Calculated properties

| compound | space group | system | functional | result |
|---|---|---|---|---|
| WC-type molybdenum phosphide | - | +1.5% shear deformation between [0001] and [112̄0] | HSE06 | wavenumber of the lowest-lying optical phonon at the Brillouin zone centre (negative if imaginary) 407.1 cm⁻¹ |
| ordered Sc₀.₅In₀.₅N | R3̄m | - | PET-MAD-S 1.6 (machine-learned potential) | wavenumber of the lowest-lying optical phonon at the Brillouin zone centre (negative if imaginary) 155.7 cm⁻¹; average lattice thermal conductivity at 300 K 15.51 W/m-K; basal-plane (⊥ c) lattice thermal conductivity at T = 300 K 16.87 W/m-K; c-axis κ_lat at 300 K 12.78 W/m-K; directionally averaged lattice thermal conductivity at 300 K without isotope scattering 15.52 W/m-K |
| Cu₄ScMg | F4̄3m | -1% uniaxial deformation along [111] | PBEsol | wavenumber of the lowest-lying optical phonon at the Brillouin zone centre (negative if imaginary) 116.8 cm⁻¹ |
| CuPtW | P4/nmm | - | HISS | wavenumber of the lowest-lying optical phonon at the Brillouin zone centre (negative if imaginary) 54.01 cm⁻¹ |
| ordered Sr₀.₅Ca₀.₅PbTe₀.₅S₁.₅ | Pm | - | PBEsol | wavenumber of the lowest-lying optical phonon at the Brillouin zone centre (negative if imaginary) 25.44 cm⁻¹; average high-frequency dielectric constant 8.397; polarization-averaged long-wavelength refractive index 2.898 |
| beta-tin | I4₁/amd | +1% uniaxial deformation along [100] | PBEsol | wavenumber of the lowest-lying optical phonon at the Brillouin zone centre (negative if imaginary) 43.10 cm⁻¹ |
| GaZn₂AgO₄ | I4̄2m | - | SevenNet-0 (machine-learned potential) | wavenumber of the lowest-lying optical phonon at the Brillouin zone centre (negative if imaginary) 66.57 cm⁻¹ |
| Ti2Cd | I4/mmm | - | r²SCAN | wavenumber of the lowest-lying optical phonon at the Brillouin zone centre (negative if imaginary) 104.6 cm⁻¹ |
| Hf2N2Se | P-3m1 | - | LDA | wavenumber of the lowest-lying optical phonon at the Brillouin zone centre (negative if imaginary) 120.6 cm⁻¹; average high-frequency dielectric constant 10.04; polarization-averaged long-wavelength refractive index 3.168; refractive index difference ne − no 0.092 |
| TaSe₂ (tantalum diselenide) | R3̄m | -1.5% uniaxial deformation along [112̄0] | HSE06+D3(BJ) | wavenumber of the lowest-lying optical phonon at the Brillouin zone centre (negative if imaginary) 162.6 cm⁻¹ |
| HfTa₄VC₆ | P3̄m1 | - | PET-OMAD-S (machine-learned potential) | wavenumber of the lowest-lying optical phonon at the Brillouin zone centre (negative if imaginary) 71.93 cm⁻¹ |
| Nb₂Mg₃O₈ | C2/m | -4.5% strain along [001], no Poisson relaxation | MACE-MPA-0 (machine-learned potential) | wavenumber of the lowest-lying optical phonon at the Brillouin zone centre (negative if imaginary) 116.2 cm⁻¹ |
| Zn₂SrSiAs | I4mm | - | PET-OMAD-S (machine-learned potential) | wavenumber of the lowest-lying optical phonon at the Brillouin zone centre (negative if imaginary) 67.93 cm⁻¹ |
| Pb2ZnSnS4 | Pmm2 | - | PET-OMAD-S (machine-learned potential) | wavenumber of the lowest-lying optical phonon at the Brillouin zone centre (negative if imaginary) -121.4 cm⁻¹ |
| GaKSi | P6₃/mmc | - | PET-MAD-S 1.6+D3(BJ) (machine-learned potential) | wavenumber of the lowest-lying optical phonon at the Brillouin zone centre (negative if imaginary) 58.94 cm⁻¹ |
| Cd2Hg2ZnS5 | R3m | - | PET-OMat-S (machine-learned potential) | wavenumber of the lowest-lying optical phonon at the Brillouin zone centre (negative if imaginary) 22.58 cm⁻¹; average lattice thermal conductivity at 300 K 1.577 W/m-K; basal-plane (⊥ c) lattice thermal conductivity at T = 300 K 1.858 W/m-K; c-axis κ_lat at 300 K 1.016 W/m-K; directionally averaged lattice thermal conductivity at 300 K without isotope scattering 1.596 W/m-K |